Calculated properties

Crystal	Space group	System	Method	Remark	Smallest-magnitude principal value of the ²⁹Si hyperfine tensor [MHz]	²⁹Si A-tensor principal component of second-largest magnitude [MHz]	²⁹Si A-tensor eigenvalue of greatest magnitude [MHz]
c-silicon	-	S_Si–Al_Si center, charge 0, spin 1/2, about Cs symmetry, nucleus: Si with 4 Si at 2.35 to 2.36 Å, 5.78 Å from the atom with the most spin	HSE06	the isotropic part lacks core polarization	-26.4	-26.7	-30.8
sinoite (disilicon dinitride oxide)	-	H_i–Va_N center, charge +1, spin 1/2, about C1 symmetry, nucleus: Si with 1 O at 1.60 Å and 2 N at 1.69 to 1.71 Å, with the most spin	HSE06	this charge is never the stable one; the isotropic part lacks core polarization	-298	-300	-388
alpha-quartz SiO2	P3221	Mg on Si's site next to interstitial H, charge 0, spin 1/2, about C1 symmetry, nucleus: Si with 4 O at 1.61 to 1.62 Å, 3.81 Å from the atom with the most spin	HSE06	the isotropic part lacks core polarization	16.9	20.1	20.2
4H-silicon carbide	P63mc	Mn_Si, 4H polytype, charge -1, spin 2, on the quasi-cubic site of Si, about Cs symmetry, nucleus: Si with 4 C at 1.83 to 1.90 Å, 3.09 Å from the atom with the most spin, mean of 2 alike, the higher in isotropic coupling's size of 2 such	HSE06	the isotropic part lacks core polarization	-7.29	-7.74	-9.44
β-silicon nitride	P63/m	Va_N–Mg_Si center, charge 0, spin 1/2, on the N site with 3 Si at a mean 1.73 Å, about Cs symmetry, nucleus: Si with 3 N at 1.69 Å, with the most spin	HSE06	this charge is never the stable one; the isotropic part lacks core polarization	-124	-125	-185